First-principles data

At the r2SCAN+rVV10 level, a slab model of the orthorhombic Pca21 ZrO2 (100) surface (free-standing, 6 cation layers) (polar axis ∥ c, biaxial strain ε = -3%, uncapped) (remark: not checked against measurements) shows a vertical distance from cation layer 1 to cation layer 2, counted from the surface and averaged over the upper and lower faces of 2.743 Å, a vertical distance from cation layer 2 to cation layer 3, counted from the surface and averaged over the upper and lower faces of 2.714 Å and a vertical distance from cation layer 3 to cation layer 4, counted from the surface and averaged over the upper and lower faces of 2.705 Å. At the r2SCAN+rVV10 level, a c-HfO2 (110) slab in vacuum (Fm-3m, 12 cation layers) (symmetry-restricted, without adsorbates) (remark: not checked against measurements; keeps its phase only while its symmetry is held) shows a vertical distance from cation layer 1 to cation layer 2, counted from the surface and averaged over the upper and lower faces of 1.376 Å, a vertical distance from cation layer 2 to cation layer 3, counted from the surface and averaged over the upper and lower faces of 2.045 Å, a vertical distance from cation layer 3 to cation layer 4, counted from the surface and averaged over the upper and lower faces of 1.653 Å, a vertical distance from cation layer 4 to cation layer 5, counted from the surface and averaged over the upper and lower faces of 1.859 Å, a vertical distance from cation layer 5 to cation layer 6, counted from the surface and averaged over the upper and lower faces of 1.732 Å and a vertical distance from cation layer 6 to cation layer 7, counted from the surface and averaged over the upper and lower faces of 1.823 Å. According to r2SCAN+rVV10, a slab model of the orthorhombic Pca21 Hf0.5Zr0.5O2 (001) surface (free-standing, 4 cation layers) (H2O coverage of 2 per 26 Å² on each side, polar axis along [001], Hf and Zr on alternating planes, faces identified by the as-cut polarization) (remark: not checked against measurements; the film left that phase as it relaxed, and what it became depends on the search) has an interplanar spacing of cation planes 1 and 2, indexed from the surface the polarization points toward of 2.756 Å, an interplanar spacing of cation planes 2 and 3, indexed from the surface the polarization points toward of 2.368 Å and an interplanar spacing of cation planes 3 and 4, indexed from the surface the polarization points toward of 2.756 Å. According to r2SCAN+rVV10, a freestanding (110) film of cubic-phase CeO2 (fluorite, space group Fm-3m) with a thickness of 8 cation layers (42 Å² surface cell, 1 NH3 added to each of the top and bottom faces) (remark: not checked against measurements) has a vertical distance from cation layer 1 to cation layer 2, counted from the surface and averaged over the upper and lower faces of 1.694 Å, a vertical distance from cation layer 2 to cation layer 3, counted from the surface and averaged over the upper and lower faces of 2.034 Å, a vertical distance from cation layer 3 to cation layer 4, counted from the surface and averaged over the upper and lower faces of 1.864 Å and a vertical distance from cation layer 4 to cation layer 5, counted from the surface and averaged over the upper and lower faces of 1.961 Å. At the r2SCAN+rVV10 level, a freestanding (100)-oriented film of rocksalt MgO (Fm-3m, 8 cation layers thick) (2×2 cell, with 1 × (O replaced by 2 Cl) on each face per 35 Å² cell) (remark: not checked against measurements) shows a vertical distance from cation layer 1 to cation layer 2, counted from the surface and averaged over the upper and lower faces of 2.295 Å, a vertical distance from cation layer 2 to cation layer 3, counted from the surface and averaged over the upper and lower faces of 2.090 Å, a vertical distance from cation layer 3 to cation layer 4, counted from the surface and averaged over the upper and lower faces of 2.099 Å and a vertical distance from cation layer 4 to cation layer 5, counted from the surface and averaged over the upper and lower faces of 2.094 Å. According to r2SCAN+rVV10, free-standing TiO2 in the rutile structure (P42/mnm, (001) slab, thickness = 10 cation layers) (2×2 supercell, 4 NH3 adsorbed on each surface per 84 Å² cell) (remark: not checked against measurements) has a vertical distance from cation layer 1 to cation layer 2, counted from the surface and averaged over the upper and lower faces of 0.994 Å, a vertical distance from cation layer 2 to cation layer 3, counted from the surface and averaged over the upper and lower faces of 1.902 Å, a vertical distance from cation layer 3 to cation layer 4, counted from the surface and averaged over the upper and lower faces of 1.147 Å, a vertical distance from cation layer 4 to cation layer 5, counted from the surface and averaged over the upper and lower faces of 1.794 Å and a vertical distance from cation layer 5 to cation layer 6, counted from the surface and averaged over the upper and lower faces of 1.188 Å. According to r2SCAN+rVV10, an isolated slab of 6 cation layers cleaved from bulk α-Ga2O3 (corundum, R-3c) along the (11-20) plane (pristine surface, indexed using lattice parameters 5.0, 5.0 and 13.4 Å) (remark: not checked against measurements) has a vertical distance from cation layer 1 to cation layer 2, counted from the surface and averaged over the upper and lower faces of 2.580 Å, a vertical distance from cation layer 2 to cation layer 3, counted from the surface and averaged over the upper and lower faces of 2.499 Å and a vertical distance from cation layer 3 to cation layer 4, counted from the surface and averaged over the upper and lower faces of 2.499 Å.